First-principles data

Task: estimate the rev-vdW-DF2 result for a 5-layer stack of BN in Ab Ca Ac Cb Bc stacking (stacking notation starts at the bottom, capitals mark anions) (remark: not checked against measurements).
Answer: spacing between the facing atomic planes of layers 1 and 2 (from the bottom) 3.269 Å, spacing between the facing atomic planes of layers 2 and 3 (from the bottom) 3.271 Å, spacing between the facing atomic planes of layers 3 and 4 (from the bottom) 3.259 Å and spacing between the facing atomic planes of layers 4 and 5 (from the bottom) 3.288 Å

Task: estimate the r2SCAN result for Si on Ti's site in anatase TiO2 in I41/amd (remark: this charge state isn't settled).
Answer: distance from the Si atom to its nearest neighbour, O (charge +4) 1.64 Å, displacement of the Si atom from the lattice site (charge +4) 0.54 Å, distance from the Si atom to its nearest neighbour, O (charge +3) 1.63 Å, displacement of the Si atom from the lattice site (charge +3) 0.54 Å, distance from the Si atom to its nearest neighbour, O (charge 0) 1.78 Å and displacement of the Si atom from the lattice site (charge 0) 0.00 Å

Task: estimate the DD-r2SCAN result for a Br substitutional on O (Br_O) in monoclinic hafnium dioxide (most stable geometry for each charge state) (remark: the supercell may bias an open shell's anisotropy; not checked against measurements).
Answer: lowest principal value of the elastic dipole (positive if it expands the crystal) (charge 0) 5.1 eV, middle principal value of the elastic dipole (positive if it expands the crystal) (charge 0) 11.2 eV and highest principal value of the elastic dipole (positive if it expands the crystal) (charge 0) 27.2 eV

Q: What does LAK + a wind-force scattering model give for the jump of one solute Ti atom into a neighboring Mo vacancy in Mo in Im-3m (2.73 Å jump with fractional vector 0.5, 0.5, 0.5) (remark: the same calculation in r2SCAN missed its lab check; its sign is often wrong in transition metals)?
A: The electron-wind coefficient K, the wind's effective charge times the resistivity (negative if pushed along the electron flow) (current along the jump) is 62 μΩ cm.

Task: estimate the TASK on r2SCAN geometries result for Si (Fd-3m) with B on 3.12% of the Si sites (1.5×10²¹ cm⁻³) (periodic array of neutral dopants, at the undoped r2SCAN lattice, no spin-orbit coupling) (remark: not checked against measurements).
Answer: Fermi level below the valence band edge (undoped host with as many holes in rigid bands) 0.445 eV and density of states at the Fermi level (undoped host with as many holes in rigid bands) 5.7e+21 per eV per cm³

Task: estimate the ωB97M(2)//PBE0-D3(BJ) result for the gas-phase reaction TaCl4(NiPr2) → TaHCl4 + iPrN=CMe2 (remark: not checked against measurements).
Answer: reaction enthalpy at 298 K 196.3 kJ/mol

Q: What does RPBE-D3//r2SCAN+rVV10 give for SiF4 adsorbed on dried amorphous SiO2, with strained, exposed Si and 1.4 free OH per nm² (coverage 0.69 per nm², intact) (remark: the same calculation in r2SCAN+rVV10 missed its lab check; one small patch, and a learned potential made the glass; the surface is metastable, as it has a lower form; at best metastable, as a reacted form is lower in r2SCAN+rVV10)?
A: The adsorption energy (negative if bound) is -0.27 eV.

Q: What does PBEsol (partly with r2SCAN force constants) + T-matrix and Boltzmann transport give for P on N's site in wurtzite GaN in P63mc (neutral, 1e20 defects/cm³, averaged over directions) (remark: the same calculation in r2SCAN missed its lab check)?
A: The lattice thermal conductivity at 300 K (with only the defect's mass change) is 217 W/(m K) and the lattice thermal conductivity at 300 K (with only the defect's force-constant change) is 157 W/(m K).

Q: What does rev-vdW-DF2 give for cyclo[CH2CH2CH2CH2CHCH] adsorbed on Si/Ti-terminated C54-TiSi2(131) (axes a < b < c) (remark: this method missed its lab check on binding energies)?
A: The harmonic free energy of adsorption at 10 Pa (200 °C) is 0.20 eV, the harmonic free energy of adsorption at 10 Pa (300 °C) is 0.48 eV and the harmonic free energy of adsorption at 10 Pa (400 °C) is 0.76 eV.

Q: What does r2SCAN+rVV10 with PBEsol's Born charges and ε∞ give for Al/V co-substituted anatase TiO2 with 1 Al and 1 V on the Ti sublattice per 16 f.u. (lowest-energy configuration found, relaxed to zero stress, space group P1, parent anatase axes with a ≤ b, single domain at 0 K and constant strain) (remark: this method missed its lab check; the cell is polar, so this may be a frozen ferroelectric's response)?
A: The permittivity between fields of ±1 MV/cm (along a) is 51.1, the polarization induced by 1 MV/cm (along a, in the stiffer sense) is 4.24 μC/cm², the energy density stored at 1 MV/cm (along a, in the stiffer sense) is 2.10 J/cm³, the polarization induced by 1 MV/cm (along a, in the softer sense) is 4.63 μC/cm² and the energy density stored at 1 MV/cm (along a, in the softer sense) is 2.37 J/cm³.

Task: estimate the ωB97M-V//r2SCAN+rVV10 result for BCl3 on bare alpha-Al2O3(0001) (non-dissociative adsorption, θ = 0.73 nm⁻²) (remark: not checked against measurements; at best metastable, as a reacted form is lower in r2SCAN+rVV10; a bond of the surface opens).
Answer: adsorption energy (negative if bound) -2.09 eV

Task: estimate the transition-state theory on optB88-vdW//r2SCAN+rVV10 result for the reaction [I]* + Ru(EtCp)2 → EtCp* + [I]Ru(EtCp) (Ru(EtCp)2 = bis(ethylcyclopentadienyl)ruthenium) at a full inhibitor layer of iodoethane (bound by EtI → C2H5* + I*; 2.7 per nm²), less one molecule per cell, on bare Cu(111) (1.48 nm² cell, gas at 10 Pa) (remark: not checked against measurements; an unconfirmed saddle; with estimated vibrations).
Answer: log10 of the rate constant of the reaction from the adsorbed state in s⁻¹ (250 °C) -4.5

Q: What does PBEsol give for La substituting for Hf in a TiN(001)/monoclinic HfO2(010)/TiN(001) stack carrying 7.5 extra O atoms per nm² (in the m-HfO2 dielectric, 3.0 Å from the terminating plane of the electrode at interface 1, first shell of 7 O, density per area 9.4×10¹³ cm⁻²) (remark: one site in one model; includes another atom's leaving its site)?
A: The number of Bader electrons that the electrode gains from the defect is -0.61 and the Bader charge of the La atom is 2.08 e.

Task: estimate the PBEsol result for Mo self-diffusion along the coincidence interface of Mo(110) with bcc Ta(110) (9:8 surface unit cells, twist angle 19.5°, in-plane strain in Ta of 1.1% and 1.1%) (remark: the same calculation in r2SCAN missed its lab check; an idealized interface; metastable, as the host can rebuild around the defect; the defect probably lies lower away from the interface; an atom of the conductor has entered the other material).
Answer: migration barrier of the Mo self-interstitial (along [-111]) 0.20 eV and migration barrier of the Mo self-interstitial (along [1-12]) 0.20 eV

Task: estimate the detailed balance with unit sticking on rev-vdW-DF2 result for BH2OC(CH3)(CHC(CH3)(O)) adsorbed on Rh(111) (remark: this method missed its lab check on binding energies; some starts fell apart, so it may be short-lived).
Answer: log10 of the desorption rate constant in s⁻¹ (200 °C) -1.7, log10 of the desorption rate constant in s⁻¹ (300 °C) 1.9 and log10 of the desorption rate constant in s⁻¹ (400 °C) 4.4

Task: estimate the DD-PBE0 on r2SCAN+rVV10 geometries result for the perovskite modification of SrSnO3 ((111) thin film at a biaxial misfit strain of 0%, Pnma symmetry) (remark: not checked against measurements).
Answer: theoretical band gap 4.14 eV

Q: What does ωB97M(2)//PBE0-D3(BJ) give for the gas-phase reaction Sr(acac)2 + H2O → Sr(OH)(acac) + Hacac (acac: acetylacetonato) (remark: not checked against measurements)?
A: The reaction enthalpy at 298 K is 125.0 kJ/mol.

Task: estimate the B2GP-PLYP-D3(BJ)//ωB97X-D3(BJ) result for the gas-phase dissociative electron attachment e⁻ + MoBr2(CO) → MoBr(CO)⁻ + Br (remark: not checked against measurements).
Answer: thermochemical threshold energy at 0 K 1.64 eV

Q: What does PBE0-D3(BJ)//ωB97X-D3(BJ) give for the gas-phase dissociative ionization e⁻ + Ga(NHMe) → Ga + NHMe⁺ (rearranged) + 2 e⁻ (remark: not checked against measurements)?
A: The thermochemical threshold energy at 0 K is 9.33 eV.

Task: estimate the r2SCAN+rVV10//rev-vdW-DF2 result for the reaction MoCl4* → MoCl3* + Cl* on Mo/N-terminated β-Mo2N(001) (remark: the same calculation in rev-vdW-DF2 missed its lab check; may include the slab's own magnetism; it probably has a faster way to split).
Answer: activation barrier from the adsorbed reactant 0.90 eV

Q: What does PBEsol ΔSCF on r2SCAN+rVV10 geometries give for a C atom (in C10H9Co2O4; bonded to 2 C and 2 Co) of reacted dicobalt hexacarbonyl tert-butylacetylene (split into C10H9Co2O4 (on Al and Ru), 2 × CO (on Ru) and H (on Ru)) on clean RuAl(110) (adsorption density 1.00 nm⁻²) (remark: not checked against measurements; other products may be lower)?
A: The core-level C 1s binding-energy shift (relative to C bonded to 2 C and 2 Co in gaseous CCTBA, after adding the adsorbate-free surface's work function) is -2.07 eV.

Task: estimate the r2SCAN+rVV10 result for (Mg, Si)-codoped w-AlN with Mg on 16.7% and Si on 16.7% of cation sites ((0001) film, εxx = εyy = 0%, single SQS cell (Al32Mg8Si8N48)).
Answer: mean Born effective charge of Al (perpendicular to c) 2.55 e, mean Born effective charge of Al (along c) 2.70 e, mean Born effective charge of Mg (perpendicular to c) 1.83 e, mean Born effective charge of Mg (along c) 1.97 e, mean Born effective charge of Si (perpendicular to c) 3.09 e and mean Born effective charge of Si (along c) 3.17 e

Q: What does transition-state theory on r2SCAN+rVV10 give for the reaction [C6H6N]* + Ru(C6H6)(chd) → [C6H6N]Ru(C6H6)* + chd (Ru(C6H6)(chd) = (benzene)(1,3-cyclohexadiene)ruthenium) at a full inhibitor layer of aniline (bound by aniline → C6H6N* + ½ H2; 1.9 per nm²) on bare ruthenium(0001) (in-plane cell area 1.57 nm², pressure of the gas 10 Pa) (remark: not checked against measurements; a spectator ligand has slipped on or left its metal; from a constrained structure, not a true saddle; the true top may be higher; with estimated vibrations)?
A: The log10 of the net rate per site in s⁻¹, ignoring competing reactions (150 °C) is -6.3, the log10 of the net rate per site in s⁻¹, ignoring competing reactions (250 °C) is -5.3 and the log10 of the net rate per site in s⁻¹, ignoring competing reactions (350 °C) is -4.6.

Task: estimate the HSE06 result for a Mn substitutional on Si (Mn_Si) in beta-trisilicon tetranitride (charge -2, spin 5/2, about Cs symmetry, nucleus: N with 3 Si at 1.73 to 1.76 Å, 3.05 Å from the atom with the most spin).
Answer: isotropic ¹⁴N hyperfine coupling a 0.67 MHz, axial ¹⁴N hyperfine coupling b (A∥ = a + 2b) 0.31 MHz, quadrupole coupling eQVzz/h of ¹⁴N -2.43 MHz, field-gradient asymmetry η 0.08, net spin on the atom (in its Voronoi cell) 0.017 electrons and net s spin on the atom (in its PAW sphere) 0.001 electrons

Q: What does r2SCAN give for a Mo substitutional on Sr (Mo_Sr) in cubic perovskite strontium titanium oxide?
A: The Bader charge of the Mo atom (defect charge +4) is 2.84 e, the Bader charge of the Mo atom (defect charge +3) is 2.54 e and the Bader charge of the Mo atom (defect charge +2) is 2.21 e.

Task: estimate the optB88-vdW//rev-vdW-DF2 result for the reaction CHCC(C)CHCHC* → CHCCCHCHC* + C* on Ir(211) (remark: the same calculation in rev-vdW-DF2 missed its lab check; a much lower path may exist).
Answer: activation barrier from the adsorbed reactant 1.77 eV

Q: What does HSE06 on r2SCAN geometries give for a Ga atom (bonded to 4 O at 1.80 to 1.89 Å) (the lower in coupling of 2 such) in amorphous Ga2O3 (defect-free, quenched sample 3) (remark: such values missed their lab check; a learned potential made the glass)?
A: The quadrupole coupling C_Q of ⁷¹Ga is -19.5 MHz.

Task: estimate the ωB97M-V/SMD//B3LYP-D4 result for the In(OH)2(H2O)-OIn(OH)2(H2O) cluster model of In2O3 at the third transition state of indium–oxygen bond scission by HF2⁻ in water (3 further explicit waters, etchant at 1 mol/L, a path on which the metal first binds the new group; at this point: In-O breaks).
Answer: In-O Wiberg bond order (bond to the leaving group) 0.07, intrinsic atomic orbital charge on the central In 1.60 e and intrinsic atomic orbital charge on the leaving O -0.94 e

Task: estimate the HSE06 on r2SCAN geometries result for an In atom (bonded to 6 O; 3.69 Å from the defect) at interstitial H (charge -1; as H on metal; nearest metals In at 1.7 Å, In at 3.1 Å, In at 3.3 Å, Ga at 3.6 Å and Zn at 3.7 Å) in amorphous 3:1:2 indium-gallium-zinc oxide (remark: such values missed their lab check, which had only other elements; a learned potential made the glass; usually not the lowest form at this charge).
Answer: quadrupole coupling C_Q of ¹¹⁵In 234 MHz

Task: estimate the LDA result for scandium-doped ZrO2 in the polar Pca2_1 phase, Sc on 6.25% of cation sites with compensating V_O on 1.56% of O sites ((001) film, +2% biaxial strain, Zr30Sc2O63 SQS cell, single domain, axis 1 = long axis, axis 3 ∥ P (fluorite reference)) (remark: not checked against measurements).
Answer: piezoelectric constant d33,f of a clamped film (along its normal) -6.22 pm/V

Q: What does scalar-relativistic CCSD(T) give for the isolated neutral Pd–Lu diatomic system (for the lowest-energy unrestricted determinant found) (remark: unlike r2SCAN's)?
A: The net number of unpaired spins (0.9 Å apart) is 1.

Q: What does PW6B95-D3(BJ)//ωB97X-D3(BJ) give for the metathesis reaction Rh(CH2CHCH2)3 + Al(C2H5)3 → Rh(CH2CHCH2)2(C2H5) + Al(CH2CHCH2)(C2H5)2 in the gas phase (remark: not checked against measurements; DFT didn't confirm the whole path; part of the path wasn't followed, so the barrier may be higher)?
A: The transition-state enthalpy at 298 K (relative to the separated reactants, singlet path, step 1 of 2) is 10.8 kJ/mol.